First-principles data

With DFT-LDA, we obtain for a neutral Cu vacancy defect (VCu) in cubic ZrNiCuZn [F-43m, no. 216] (relative to the pure elements, supercell of 32 atoms) (remark: doubtful: it includes the strain energy of another functional's geometry) an E_form of 0.58 eV.
With r2SCAN-L, we obtain for a neutral Ni vacancy in MgNi2In [P4/mmm] (32-atom cell, from the pure elements) (remark: doubtful: it includes the strain energy of another functional's geometry) an E_form of 0.13 eV.
Calculations on a neutral Ti vacancy (site 3 of 4) in Ti4WAl2C3 [R3m] (40-atom cell, from the pure elements) with DFT (PBEsol) yield an E_form of 5.84 eV.
Calculations on a neutral Ag vacancy defect (VAg) (site 3 of 4) in triclinic Ag4Al3 [P1, no. 1] (supercell size: 28 atoms, chemical potential limit: Al-rich) with DFT (PBEsol) yield an E_form of 0.64 eV.
With SOGGA, we obtain for a neutral Ge-on-Ni antisite (next to 6 Ga, 1 Ge and 6 Ni) in Ni4Ga3Ge [R3] (32-atom cell, from the pure elements) (remark: doubtful: it includes the strain energy of another functional's geometry) an E_form of 2.58 eV.
With HSE06 hybrid DFT, we obtain for a neutral Zn vacancy defect (VZn) in monoclinic Cd3ZnSSe3 [Pm, no. 6] (relative to the pure elements, supercell of 32 atoms) (remark: doubtful: it includes the strain energy of another functional's geometry) an E_form of 4.59 eV.
Calculations on a neutral Zn-on-Te antisite (ZnTe) in tetragonal La5Zn2Te [I4/mcm, no. 140] (relative to the pure elements, supercell of 32 atoms) with r2SCAN meta-GGA yield an E_form of 2.88 eV.
With SevenNet-l3i5 (machine-learned potential), we obtain for a neutral Sc-on-Rh antisite (ScRh) (next to 8 Sc) in tetragonal Sc4Rh5In [P4/mmm, no. 123] (relative to the pure elements, supercell of 40 atoms) an E_form of 2.53 eV.
Calculations on a neutral Pd vacancy defect (VPd) (site 5 of 5) in tetragonal WPd12In3 [P4/mmm, no. 123] (relative to the pure elements, supercell of 32 atoms) with PET-MAD-S 1.6 (machine-learned potential) yield an E_form of 1.17 eV.
Calculations on a neutral Se vacancy defect (VSe) in a sheet of Sb2SSeTe (relative to the pure elements, supercell of 20 atoms) with r2SCAN meta-GGA (remark: doubtful: it includes the strain energy of another functional's geometry) yield an E_form of 1.53 eV.
With DFT-LDA, we obtain for a neutral P self-interstitial (P_{i}) in NiAs-type AlP [P63/mmc, no. 194] (supercell size: 48 atoms, chemical potential limit: P-rich) (remark: doubtful: it includes the strain energy of another functional's geometry) an E_form of 1.91 eV.
Calculations on a neutral Ti-on-Si antisite (TiSi) in tetragonal TiSiC2 [P-4m2, no. 115] (relative to the pure elements, supercell of 32 atoms) with WC (remark: doubtful: it includes the strain energy of another functional's geometry) yield an E_form of 0.36 eV.
Calculations on a neutral Al vacancy defect (VAl) in monoclinic In3AlSb4 [Pm, no. 6] (relative to the pure elements, supercell of 32 atoms) with DFT-LDA (remark: doubtful: it includes the strain energy of another functional's geometry) yield an E_form of 2.58 eV.
With r2SCAN meta-GGA, we obtain for a neutral O vacancy defect (VO) (site 8 of 8) in rhombohedral Mg2CdZn5O8 [R3m, no. 160] (relative to the pure elements, supercell of 48 atoms) an E_form of 2.07 eV.
With DFT (PBEsol), we obtain for a neutral Mo vacancy in Fr2MoCl6 [Fm-3m] (36-atom cell, from the pure elements) an E_form of 6.51 eV.
Calculations on a neutral Al interstitial in LaAl2Si2 [P-3m1] (45-atom cell, from the pure elements) with r2SCAN meta-GGA yield an E_form of 0.92 eV.
With MACE-MPA-0 (machine-learned potential), we obtain for a neutral S vacancy defect (VS) (next to 1 Sn and 2 Zr) in monoclinic SnZr2MoS8 [C2/m, no. 12] (relative to the pure elements, supercell of 24 atoms) an E_form of 1.40 eV.
Calculations on a neutral Sc-on-Mg antisite (ScMg) in hexagonal Mg2Sc3Ni3 [P63/mcm, no. 193] (relative to the pure elements, supercell of 32 atoms) with HSE06 hybrid DFT (remark: doubtful: it includes the strain energy of another functional's geometry) yield an E_form of -0.12 eV.
Calculations on a neutral Al-on-Zr antisite (AlZr) in hexagonal Zr2PtPdAl2 [P-6m2, no. 187] (relative to the pure elements, supercell of 36 atoms) with HSE06 hybrid DFT (remark: doubtful: it includes the strain energy of another functional's geometry) yield an E_form of 0.58 eV.
Calculations on a neutral Ga-on-As antisite (GaAs) in orthorhombic Ga3AlP2As2 [Cmm2, no. 35] (relative to the pure elements, supercell of 32 atoms) with DFT-LDA (remark: doubtful: it includes the strain energy of another functional's geometry) yield an E_form of 2.38 eV.
With HSE06 hybrid DFT, we obtain for a neutral Se-on-S antisite (SeS) in triclinic Pb3CdSSe3 [P1, no. 1] (relative to the pure elements, supercell of 32 atoms) (remark: doubtful: it includes the strain energy of another functional's geometry) an E_form of -0.13 eV.
Calculations on a neutral Cd vacancy defect (VCd) in orthorhombic CdZn3Se2Te2 [Pmm2, no. 25] (relative to the pure elements, supercell of 32 atoms) with r2SCAN meta-GGA yield an E_form of 2.56 eV.
Calculations on a neutral Ba vacancy (9-fold site) in Ba3Sc2O7 [I4/mmm] (60-atom cell, from the pure elements) with r2SCAN+SOC (remark: doubtful: a missing or small moment may come from starting with too little spin, or none) yield an E_form of 9.47 eV.
With HSE06 hybrid DFT, we obtain for a neutral Pt vacancy defect (VPt) (next to 12 Pt) in tetragonal CoPt4 [I4/mmm, no. 139] (supercell size: 25 atoms, chemical potential limit: Co-rich) (remark: doubtful: it includes the strain energy of another functional's geometry) an E_form of 0.44 eV.
With HSE06+D3(BJ), we obtain for a neutral Te-on-Se antisite (site 4 of 7) in W3MoSe7Te [Pm] (24-atom cell, from the pure elements) (remark: doubtful: it includes the strain energy of another functional's geometry) an E_form of 0.67 eV.
With mBEEF, we obtain for a neutral Al vacancy defect (VAl) (9-fold site) in tetragonal FeAl3Si2 [I4cm, no. 108] (relative to the pure elements, supercell of 24 atoms) an E_form of 1.32 eV.
With r2SCAN+D3(BJ), we obtain for a neutral Te-on-Se antisite (site 2 of 3) in In8Te4Se3S [P3m1] (48-atom cell, from the pure elements) (remark: doubtful: it includes the strain energy of another functional's geometry) an E_form of 0.28 eV.
Calculations on a neutral Hf vacancy defect (VHf) in cubic HfCrFeAl [F-43m, no. 216] (relative to the pure elements, supercell of 32 atoms) with DFT (PBEsol) yield an E_form of 1.79 eV.
With HSE06 hybrid DFT, we obtain for a neutral Au vacancy in Pd6AuSb2 [C2/m] (36-atom cell, from the pure elements) (remark: doubtful: it includes the strain energy of another functional's geometry) an E_form of -0.04 eV.
With HSE06 hybrid DFT, we obtain for a neutral Ac vacancy defect (VAc) in trigonal Ac2PH2Br [P-3m1, no. 164] (relative to the pure elements, supercell of 24 atoms) (remark: doubtful: it includes the strain energy of another functional's geometry) an E_form of 7.45 eV.
With N12, we obtain for a neutral Sc-on-Hf antisite (ScHf) in tetragonal Sc3HfCu2 [P4/mmm, no. 123] (relative to the pure elements, supercell of 24 atoms) (remark: doubtful: it includes the strain energy of another functional's geometry) an E_form of -0.02 eV.
With r2SCAN meta-GGA, we obtain for a neutral Fe vacancy in CaFe4Al8 [I4/mmm] (26-atom cell, from the pure elements) an E_form of 1.89 eV.